With r2SCAN+D3(BJ), we obtain for the neutral point defect In_{Se} (site 1 of 3) in orthorhombic In4Se3S (space group Imm2, orthorhombic) (32-site supercell, all Δμ = 0 relative to the elemental phases) an energy of formation of 2.92 eV.
With SevenNet-l3i5 (machine-learned potential), we obtain for the (110) surface of Ti4Fe5Al (space group P4/mmm) (6.2 Å film) a specific surface energy of 1.75 J m⁻².
With r2SCAN, we obtain for Au5Ag4Al (space group P4/mmm) a lattice parameter a of 2.947 Å, a length of lattice vector c of 19.71 Å, a calculated density of 14.01 g cm⁻³, an average nearest-neighbor distance of 2.836 Å and a closest atom–atom distance of 2.681 Å.
Calculations on a nanosheet of monoclinic NbW2S4Te2 (space group Cm, monoclinic) (N = 2 layers) with r2SCAN+rVV10 yield a work function Φ of 5.52 eV.
Calculations on monoclinic ZrNbO4 (space group C2/m, monoclinic) with HSE06 yield a calculated E_g (direct) of 1.358 eV.
Calculations on the neutral point defect Cu_{i} in cubic Cs2NaAsBr6 (space group Fm-3m, cubic) (30-site supercell, all Δμ = 0 relative to the elemental phases) with HSE06 (remark: doubtful: it includes the strain energy of another functional's geometry) yield an energy of formation of 1.03 eV.
With r2SCAN+D3(BJ), we obtain for the neutral point defect Ga_{Se} (site 5 of 8) in trigonal InGa3Al4Se8 (space group P3m1, trigonal) (simulation box of 48 atoms) a mean radial displacement of the defect's first coordination shell (positive outward) of 0.148 Å and a largest atomic shift in the host crystal of 0.204 Å.
Calculations on the (1 0 0) surface of orthorhombic HfV2P (space group Cmcm, orthorhombic) (8.3 Å thick) with PBEsol yield a specific surface energy of 2.87 J m⁻².
With SCAN, we obtain for the neutral point defect Se_{i} in trigonal Mo4SSe6Te (space group P3m1, trigonal) (48-site supercell, all Δμ = 0 relative to the elemental phases) (remark: doubtful: it includes the strain energy of another functional's geometry) an energy of formation of 2.40 eV.
Calculations on rhombohedral Sr4Pt2Au (space group R-3m, rhombohedral) with r2SCAN yield a lattice parameter a of 5.238 Å, a length of lattice vector c of 25.78 Å, a calculated density of 7.625 g cm⁻³, an average nearest-neighbor distance of 3.194 Å and a closest atom–atom distance of 3.181 Å.
With r2SCAN, we obtain for Nb substituting for Ti in TiIrRhIn (space group I-4m2) (1 in 8) an electronic density of states near the Fermi level (within about 0.4 eV) of 0.350 states/eV per atom.
Calculations on the (10-11) surface of rhombohedral MgCu2Se2 (space group R-3m, rhombohedral) (10.0 Å thick) with LDA (VWN) (remark: doubtful: it includes the strain energy of another functional's geometry) yield a specific surface energy of 0.55 J m⁻².